First-principles data

## CrV₃P₄ (Pm)
HISS results
density of states within about 0.2 eV of the Fermi level: 0.364 states/eV per atom

## MnCr₄Ir₄ (Imm2)
mBEEF results
remark: not the ground state
density of states within about 0.2 eV of the Fermi level: 0.846 states/eV per atom
spin polarisation near the Fermi level: 4.60 %
largest spin moment on one atom: 3.503 μB

## Fe3Co3Pt2 (Pmm2)
DFT-r2SCAN results
density of states within about 0.2 eV of the Fermi level: 0.600 states/eV per atom
spin polarisation near the Fermi level: -60.86 %
largest spin moment on one atom: 3.178 μB

## CaIn₂Sb (P4/mmm)
HISS results
density of states within about 0.2 eV of the Fermi level: 0.379 states/eV per atom

## MnCrP₂ (P6₃/mmc)
AM05 results
density of states within about 0.2 eV of the Fermi level: 0.665 states/eV per atom
spin polarisation near the Fermi level: 0.41 %
largest spin moment on one atom: 1.122 μB

## potarite (PdHg), [100]–[001] shear strain: +4.5%
DFT-PBEsol results
density of states within about 0.2 eV of the Fermi level: 0.267 states/eV per atom
mean Fermi velocity: 9.919 10⁵ m/s
energy relative to the unstrained cell: 8.243 meV/atom
shear stress: 3.233 GPa

## 1T-VSe₂, at 1.5 GPa
r²SCAN+D3(BJ) results
density of states within about 0.2 eV of the Fermi level: 0.523 states/eV per atom
mean Fermi velocity: 1.827 10⁵ m/s
spin polarisation near the Fermi level: 81.52 %
largest spin moment on one atom: 1.305 μB

## HfAl₄C₅ (R-3m), lattice parameters set to HfTi₄C₅ values
DFT-PBEsol results
density of states within about 0.2 eV of the Fermi level: 0.502 states/eV per atom

## Pd7Sn3 (C2/m), +3% biaxial strain in the (001) plane, other dimensions held
optB86b-vdW results
density of states within about 0.2 eV of the Fermi level: 0.439 states/eV per atom

## Po₃P₂ (R-3m)
DFT (LDA) results
density of states within about 0.2 eV of the Fermi level: 0.162 states/eV per atom

## BaMgAgGa (R3m), uniaxial strain ∥ [0001]: +3.6%, transverse dimensions constant
DFT (LDA) results
density of states within about 0.2 eV of the Fermi level: 0.650 states/eV per atom
mean Fermi velocity: 3.699 10⁵ m/s

## zinc-blende CoN, (110) in-plane biaxial strain of -2%
DFT-HSE06 results
density of states within about 0.2 eV of the Fermi level: 0.532 states/eV per atom
mean Fermi velocity: 6.643 10⁵ m/s